Simulation summary

Task: estimate the PBEsol+D3(BJ) result for Zn₃S₂Se (Imm2).
Answer: energy of formation -0.7 eV/atom

Task: estimate the PBEsol+D3 result for K₂BiSbO₆ (R3).
Answer: energy of formation -1.4 eV/atom

Task: estimate the DFT (PBEsol) result for ZrW3O8 (P1).
Answer: energy of formation -2.1 eV/atom

Task: estimate the PET-OMat-S (machine-learned potential) result for AlGaAsSb (Pm).
Answer: energy of formation -0.2 eV/atom

Task: estimate the r2SCAN+rVV10 result for YRe₂SiC (Cmcm) (remark: doubtful: it includes the strain energy of another functional's geometry).
Answer: energy of formation -0.6 eV/atom

Q: What does WC give for MoSiC₂ (P6₃mc) (remark: doubtful: it includes the strain energy of another functional's geometry)?
A: The energy of formation is 0.3 eV/atom.

Q: What does MACE-MPA-0 (machine-learned potential) give for YCd₄SbS₃O (Pmmm)?
A: The energy of formation is -0.8 eV/atom.

Task: estimate the LAK result for TiNb₃Mo₂C₃ (P3m1) (remark: doubtful: it includes the strain energy of another functional's geometry).
Answer: energy of formation -0.5 eV/atom

Q: What does PET-OMat-S (machine-learned potential) give for LiIn₂ (P3̄m1)?
A: The energy of formation is -0.2 eV/atom.

Task: estimate the MACE-MPA-0 (machine-learned potential) result for Hf₄Sn₂SiGeO₁₆ (Pmmm).
Answer: energy of formation -2.8 eV/atom

Task: estimate the DFT (PBEsol) result for VNbO₄ (Imm2).
Answer: energy of formation -2.5 eV/atom

Q: What does DFT (r2SCAN) give for Al₃As₂P (Cc) (remark: doubtful: it includes the strain energy of another functional's geometry)?
A: The energy of formation is -0.7 eV/atom.

Q: What does PBE+D3(BJ) give for a sheet of ZrTe2 (P-3m1) (1 layer)?
A: The energy of formation is -0.7 eV/atom.

Q: What does DFT (r2SCAN) give for HfO2 (P42/nmc) (remark: doubtful: it includes the strain energy of another functional's geometry)?
A: The energy of formation is -3.9 eV/atom.
As measured, HfO2 (monoclinic, P21/c) has a formation enthalpy of -1113 kJ/mol (298 K).

Q: What does PBE+D3 give for HgZnTe₂ (R3m) (remark: doubtful: it includes the strain energy of another functional's geometry)?
A: The energy of formation is -0.2 eV/atom.

Q: What does DFT (PBE) give for In₂Ga₃As₅ (R3m) (remark: doubtful: it includes the strain energy of another functional's geometry)?
A: The energy of formation is -0.3 eV/atom.